- Mg3HgTe4 [R3m], temperature: 300, bands: hse06, carriers: electrons, doping: 19: AMSET without the carriers' screening of phonons (r2SCAN's bands fitted to HSE06's, with spin-orbit coupling) Seebeck coefficient with 10¹⁹ electrons per cm³ at 300 K by AMSET -94 μV/K, peak power factor with electrons at 300 K by AMSET 2.3 μW/(cm K²), peak power factor with electrons at 300 K by AMSET along the best axis 3.0 μW/(cm K²), ratio of the best axis's peak power factor with electrons at 300 K by AMSET to the worst axis's at that doping 3.2, peak figure of merit with electrons at 300 K for an assumed lattice 0.06
- Sc4C3 [I-43d], temperature: 300, bands: hse06, carriers: electrons, doping: 19: AMSET (r2SCAN's bands fitted to HSE06's, with spin-orbit coupling) Seebeck coefficient with 10¹⁹ electrons per cm³ at 300 K by AMSET -244 μV/K, peak power factor with electrons at 300 K by AMSET 33.1 μW/(cm K²), peak power factor with electrons at 300 K by AMSET along the best axis 33.1 μW/(cm K²), ratio of the best axis's peak power factor with electrons at 300 K by AMSET to the worst axis's at that doping 1.0, peak figure of merit with electrons at 300 K for an assumed lattice 0.64
- NaSrP [P-62m, #189], temperature: 300, bands: hse06, carriers: electrons, doping: 19: AMSET (r2SCAN's bands fitted to HSE06's, without spin-orbit coupling) Seebeck coefficient with 10¹⁹ electrons per cm³ at 300 K by AMSET -115 μV/K, peak power factor with electrons at 300 K by AMSET 3.4 μW/(cm K²), peak power factor with electrons at 300 K by AMSET along the best axis 6.6 μW/(cm K²), ratio of the best axis's peak power factor with electrons at 300 K by AMSET to the worst axis's at that doping 3.9, peak figure of merit with electrons at 300 K for an assumed lattice 0.09